W3Se2Te4 (space group No. 187), -2.4% uniaxial strain along [0001], other dimensions held by r2SCAN+rVV10 (remark: without LO-TO splitting) → maximum zone-center phonon frequency (no LO-TO splitting) 293 cm^-1
Zr4InSnN2 (space group No. 187) by HSE06 (remark: without LO-TO splitting) → maximum zone-center phonon frequency (no LO-TO splitting) 527 cm^-1
In5AlAs6 (space group No. 156), -2.25% uniaxial strain along [1-100] by r²SCAN (remark: without LO-TO splitting) → maximum zone-center phonon frequency (no LO-TO splitting) 358 cm^-1
Sc2Co3Ga (space group No. 166), +1% uniaxial strain along [1-100] by r²SCAN (remark: without LO-TO splitting) → maximum zone-center phonon frequency (no LO-TO splitting) 342 cm^-1